formula  space group  method  hole mass (harmonic mean over directions) [m_e]
Pb2TeI2  R-3m  GLLB-SC  0.466